pristine NiSi(010) (Pnma, b < a, c), etch step CH3Cl(g) → CH3 (on 1 Si) + Cl (on 1 Si) (CH3Cl breaking its C-Cl bond), 1.13 nm² cell by rev-vdW-DF2//r²SCAN+rVV10 (remark: not checked against measurements; the surface is metastable, as it has a lower form) → adsorption energy E_ads prior to reaction, with negative values for exothermic adsorption -0.46 eV, energy of the product relative to the separated reactants -2.68 eV
dissociation of Rh(acac)2* into Rh(acac)* and acac* on the Rh(211) surface, acac: acetylacetonate by r²SCAN+rVV10//rev-vdW-DF2 (remark: the same calculation in rev-vdW-DF2 missed its lab check; the slab's lower magnetic state isn't used) → forward activation barrier from the adsorbed reactant 0.44 eV